Calculated properties

Q: What does r²SCAN give for Mo₄V₅Ti [P4/mmm]?
A: The reflectance (450 nm) is 54 %, the reflectance (550 nm) is 59 %, the reflectance (633 nm) is 58 % and the reflectance (650 nm) is 59 %.

Task: estimate the r²SCAN result for Rh₂Zr₂Hf₃ [C2/m].
Answer: reflectance (450 nm) 51 %, reflectance (550 nm) 54 %, reflectance (633 nm) 55 % and reflectance (650 nm) 55 %